Compound & Case & Method & Remark & Fermi contact term for ¹¹⁵In [MHz] & Principal hyperfine parameter Aii of ¹¹⁵In (smallest in magnitude) [MHz] & Principal ¹¹⁵In hyperfine coupling constant of intermediate magnitude [MHz] & ¹¹⁵In HFCC (largest-magnitude principal component) [MHz] \\
\hline
a-InGaZnO4 at a low density of 4.75 g/cm³ & In atom (neighbours O at 1.97, 2.03, 2.08 and 2.22 Å; nearest metal Zn at 2.90 Å; 2.39 Å from the defect) at an O vacancy holding two H (charge +1; as two H on metals; the missing O was bonded to 2 In and 1 Ga; nearest metals Ga at 1.7 Å, In at 2.0 Å, In at 2.4 Å, Ga at 3.3 Å and Zn at 3.9 Å) & LAK on r2SCAN geometries & a learned potential made the glass; the structure isn't a minimum in HSE06; the isotropic part lacks core polarization; this form is never the stable one in HSE06 & -46.2 & -44.0 & -44.5 & -50.2 \\